Calculated properties

AgC6F5 (Cmcm), +2.25% shear strain between [001] and [100] by PBE0 => calculated smallest direct gap 5.425 eV
chalcopyrite InAgSe2 by DFT (r2SCAN) => calculated smallest direct gap 0.373 eV; vs measured: band gap = 1.18 eV
ordered Hg0.4Zn0.6S (R3m) by DFT (r2SCAN) => calculated smallest direct gap 0.943 eV
ordered Al0.25Ga0.75Te0.75Se0.25 (Cm), +1% biaxial strain in the (001) plane, other dimensions held by SOGGA11 => calculated smallest direct gap 1.093 eV
spinel In2CdO4, at 12 GPa by hybrid DFT (HSE06) => calculated smallest direct gap 2.932 eV
NbInP2O8 (C2/m) by r2SCANh => calculated smallest direct gap 3.183 eV, median energy of the optical transitions 8.059 eV
As2S2Se (R3m), +1% biaxial strain in the (0001) plane, other dimensions held by PBEsol+D3 => calculated smallest direct gap 0.747 eV
CdCa2SeO6 (Fm-3m) by hybrid DFT (HSE06) => calculated smallest direct gap 2.648 eV
ordered Na0.5Li0.5GeCl3 (R3) by DFT (r2SCAN) => calculated smallest direct gap 4.233 eV
ordered NaAlSe0.5S1.5 (C2) by DFT-PBEsol => calculated smallest direct gap 3.231 eV
ReRb3O4 (Imm2), +1.2% uniaxial strain along [001] by DFT-PBEsol => calculated smallest direct gap 1.848 eV
PbLi2MgS4 (I-42m) by DFT-PBEsol => calculated smallest direct gap 1.237 eV
C38H22 (P21/c) by DD-RSH-CAM => calculated smallest direct gap 2.794 eV
Sn2CaS3 (I4/mmm) by hybrid DFT (HSE06) => calculated smallest direct gap 0.607 eV, hole mass (harmonic mean over directions) 0.105 m_e
Cs5CuO2Te (P4/mmm) by hybrid DFT (HSE06) => calculated smallest direct gap 1.950 eV
Sr3Ga3Ge2NbO14 (P321) by DFT (LDA) => calculated smallest direct gap 3.429 eV